At the r2SCAN+rVV10//rev-vdW-DF2 level, CF3(a) → CF2(a) + F(a) on the Rh(100) facet (remark: the same calculation in rev-vdW-DF2 missed its lab check) shows a reaction barrier measured from the adsorbed reactant of 0.36 eV.

According to rev-vdW-DF2, MoF5* dissociation to MoF4* + F* on F/Mo(110) with an initial coverage of 10.7 F atoms/nm² (in-plane cell area 1.12 nm²) (remark: this method missed its lab check on clean surfaces' barriers; the layer rearranges into a higher form than its reference, and a lower one may exist; an adsorbed state may be short-lived; it may split as it lands; the layer has a lower arrangement that the search missed) has a reaction barrier measured from the adsorbed reactant of 0.23 eV.

At the optB88-vdW//rev-vdW-DF2 level, the reaction Al(Me-amd)I* → Al(Me-amd)* + I* on Al/Cu-terminated θ-CuAl2(101) (Me-amd: N,N'-dimethylacetamidinate) (remark: the same calculation in rev-vdW-DF2 missed its lab check) shows a reaction barrier measured from the adsorbed reactant of 0.25 eV.

According to RPBE//rev-vdW-DF2, the reaction HCl* → Cl* + H* on Al/Cu-terminated η2-CuAl(001) (axes b < c < a) has a reaction barrier measured from the adsorbed reactant of 0.05 eV and an E_TS relative to the gas-phase reactant of 0.07 eV.

At the optB88-vdW//rev-vdW-DF2 level, the reaction CH2CH2CO* → CHCH2CO* + H* on Ir(100) (remark: the same calculation in rev-vdW-DF2 missed its lab check) shows a reaction barrier measured from the adsorbed reactant of 0.43 eV.

According to RPBE//rev-vdW-DF2, the reaction AlH(CH3)2* → AlH(CH3)* + CH3* on Al/Ni-terminated NiAl(110) precovered with 7.5 Cl per nm² (0.94 nm² cell) (remark: the layer rearranges into a higher form than its reference, and a lower one may exist) has a reaction barrier measured from the adsorbed reactant of 0.38 eV.

According to r2SCAN+rVV10//rev-vdW-DF2, HCHO* → CH2* + O* on Ru(0001) with 3.1 nm⁻² of preadsorbed N,N'-dimethylacetamidinate (1.59 nm² cell, Me-amd: N,N'-dimethylacetamidinate) (remark: the same calculation in rev-vdW-DF2 missed its lab check on clean surfaces' barriers) has a reaction barrier measured from the adsorbed reactant of 0.93 eV and a reverse reaction barrier with respect to separately adsorbed products of 2.10 eV.

According to RPBE//rev-vdW-DF2, dissociation of adsorbed MoOI into MoO* and I* on Si-terminated Mo5Si3(110) has a reaction barrier measured from the adsorbed reactant of 1.18 eV.

According to r2SCAN+rVV10//rev-vdW-DF2, the reaction Pt(CH3)2(Cp)* → Pt(CH3)2* + (Cp)* on Pt(111) (remark: the same calculation in rev-vdW-DF2 missed its lab check; an adsorbate's ring lies on the surface, and has nearly left its metal) has a reaction barrier measured from the adsorbed reactant of 0.49 eV.

At the rev-vdW-DF2 level, the reaction Co(iPr-amd)2* → Co(CH3CH(CH3)NC(CH3)NC(CH3)CH3)(iPr-amd)* + H* on Co/Si-terminated CoSi(100) precovered with 2.6 CH3 per nm² (1.56 nm² cell, iPr-amd: N,N'-diisopropylacetamidinate) (remark: this method missed its lab check on clean surfaces' barriers; a bond is so stretched that an adsorbate may be little more than its pieces; the barrier may be far too high, as the path may not begin at the reactant's lowest pose) shows a reaction barrier measured from the adsorbed reactant of 1.00 eV.

According to optB88-vdW//rev-vdW-DF2, the reaction NiCp(NO)* → Ni(Cp)* + NO* on Si-terminated NiSi2(111) precovered with 5.2 CH3 per nm² (in-plane cell area 1.15 nm²) (remark: the same calculation in rev-vdW-DF2 missed its lab check on clean surfaces' barriers) has a reaction barrier measured from the adsorbed reactant of 0.60 eV and an E_TS relative to the gas-phase reactant of -0.62 eV.

According to r2SCAN+rVV10//rev-vdW-DF2, the reaction Al(acac)* → Al* + acac* on Al/Ru-terminated RuAl(110) (acac: acetylacetonate) (remark: the same calculation in rev-vdW-DF2 missed its lab check; a much lower path may exist; DFT didn't follow the whole path; the slab's lower magnetic state isn't used) has a reaction barrier measured from the adsorbed reactant of 1.29 eV.

According to optB88-vdW//rev-vdW-DF2, CH3N(CH2)CH2CH2N* → CH2N(CH2)CH2CH2N* + H* on Co/Si-terminated CoSi2(110) (remark: the same calculation in rev-vdW-DF2 missed its lab check) has a reaction barrier measured from the adsorbed reactant of 1.15 eV.

According to optB88-vdW//rev-vdW-DF2, the elementary step *CH2N → *HCN + *H over Sc/Si-terminated ScSi(010) (lattice parameters ordered c < a < b) (remark: the same calculation in rev-vdW-DF2 missed its lab check) has a reaction barrier measured from the adsorbed reactant of 0.78 eV.

According to rev-vdW-DF2, MoO2Cl2(a) → MoOCl2(a) + O(a) on Si-terminated t-MoSi2(112) predosed to a coverage of 4.8 Cl atoms/nm² (in-plane cell area 1.24 nm²) (remark: this method missed its lab check on clean surfaces' barriers; the surface itself rearranges; the layer rearranges into a higher form than its reference, and a lower one may exist; the saddle has no imaginary mode on a rigid slab) has a reaction barrier measured from the adsorbed reactant of 0.33 eV.

According to r2SCAN+rVV10//rev-vdW-DF2, cyclo[CH(SiI3)CHCHCHCH]* → (Cp)* + SiI3* on the Ni/Si-terminated NiSi(010) surface (axes b < a < c) (remark: the same calculation in rev-vdW-DF2 missed its lab check) has a reaction barrier measured from the adsorbed reactant of 1.22 eV and an E_TS relative to the gas-phase reactant of -1.76 eV.

At the optB88-vdW//rev-vdW-DF2 level, the conversion of cyclo[C(CH3)(SiCl)CHCHCHCH]* to cyclo[C(CH3)(Si)CHCHCHCH]* plus Cl* on the (210)-oriented, Si-terminated HfSi slab (axes b < c < a) (remark: the same calculation in rev-vdW-DF2 missed its lab check) shows a reaction barrier measured from the adsorbed reactant of 0.24 eV.

According to r2SCAN+rVV10//rev-vdW-DF2, the reaction TiCpCl3* → Ti(cyclo[CCHCHCHCH])Cl3* + H* on Al-terminated Al3Ti(110) precovered with 7.1 CH3 per nm² (in-plane cell area 1.4 nm²) (remark: the same calculation in rev-vdW-DF2 missed its lab check on clean surfaces' barriers; an adsorbed state may be short-lived; the layer has a lower arrangement that the search missed; the search may have missed a lower arrangement of the layer; the layer is metastable) has a reaction barrier measured from the adsorbed reactant of 2.13 eV.